First-principles data

According to r2SCAN+rVV10, TiGeO4 (Immm) (remark: doubtful: it includes the strain energy of another functional's geometry) has an energy of mixing from TiO2 and GeO2 in the I4/mmm structure of -5.377 meV/atom.